Simulation summary

compound	space group	functional	result
MoRh5Pt2	Pbam	DFT-r2SCAN	plasma energy ħω_p 4.38 eV; Fermi velocity vF (rms) 3.13 ×10⁵ m/s; ρ0 × λ 9.07 ×10⁻¹⁶ Ω m²; smallest intraband plasma frequency 3.89 eV; highest plasma frequency ωp in any direction 4.93 eV; ρ × λ (best axis) 7.39 ×10⁻¹⁶ Ω m²
Na3Cu2O4	P21/c, #14	DFT-r2SCAN	minimum Cu–O interatomic distance 1.81 Å; minimum Na–O interatomic distance 2.25 Å
Y6TeSe5	C2/m	r2SCAN+rVV10	density of states at the Fermi energy including spin-orbit interaction 0.42 per eV per atom
K3PmDy2O6	C2/m	r2SCAN shifted to the HSE06 gap	RI (long-wavelength limit) 1.82; optical dielectric constant 3.30; 589 nm refractive index 1.84; static electronic birefringence 0.079; birefringence at a wavelength of 589 nm 0.085; νd 40